ωB97M-V/SMD//B3LYP-D4 run on intermediate, Si-O cleavage in Si(CH3)(OH)2-OSiH3 by OH⁻ (aq), low-k OSG cluster model, no further explicit waters, etchant at 1 mol/L, associative path; at this point: adduct finished: Wiberg index of the scissile Si–O bond to the leaving group = 0.49, central Si atomic charge (IAO) = 1.78 e, net atomic charge of the leaving O from IAO population analysis = -1.06 e
ωB97M-V/SMD//B3LYP-D4 run on the second transition state in the aqueous cleavage of the Si-O bond of Si(NH2)3-OSiH3 (a cluster model of silicon oxynitride) by H2F3⁻, 3 further explicit waters, etchant at 1 mol/L, associative path; at this point: 2 H transfers finished: Wiberg index of the scissile Si–O bond to the leaving group = 0.65, central Si atomic charge (IAO) = 1.81 e, net atomic charge of the leaving O from IAO population analysis = -1.01 e
ωB97M-V/SMD//B3LYP-D4 run on first intermediate in the aqueous cleavage of the Si-O bond of Si(NH2)(OH)2-OSiH3 (a cluster model of silicon oxynitride) by H3PO4 with H3O⁺, 3 further explicit waters, etchant at 1 mol/L, its parts already together, associative path; at this point: adduct finished: Wiberg index of the scissile Si–O bond to the leaving group = 0.65, central Si atomic charge (IAO) = 1.87 e, net atomic charge of the leaving O from IAO population analysis = -1.00 e
ωB97M-V/SMD//B3LYP-D4 run on the fifth transition state in the aqueous cleavage of the Si-O bond of SiF3-OGa(OH)2(H2O) (a cluster model of a silicate of Ga) by F⁻, 3 further explicit waters, etchant at 1 mol/L, associative path; at this point: Si-O breaks finished: Wiberg index of the scissile Si–O bond to the leaving group = 0.06, central Si atomic charge (IAO) = 2.04 e, net atomic charge of the leaving O from IAO population analysis = -0.91 e
ωB97M-V/SMD//B3LYP-D4 run on the second transition state in the aqueous cleavage of the Si-O bond of Si(OH)3-OSn(OH)3 (a cluster model of a silicate of Sn) by HF, 3 further explicit waters, etchant at 1 mol/L, associative path; at this point: 2 H transfers finished: Wiberg index of the scissile Si–O bond to the leaving group = 0.58, central Si atomic charge (IAO) = 1.90 e, net atomic charge of the leaving O from IAO population analysis = -1.00 e
ωB97M-V/SMD//B3LYP-D4 run on first intermediate of hydrolysis of the Si-O bond of the SiO2 cluster model Si(OSiH3)(OH)2-OSiH3 in water, 4 further explicit waters, in pure water, associative path; at this point: adduct finished: Wiberg index of the scissile Si–O bond to the leaving group = 0.59, central Si atomic charge (IAO) = 1.88 e, net atomic charge of the leaving O from IAO population analysis = -1.04 e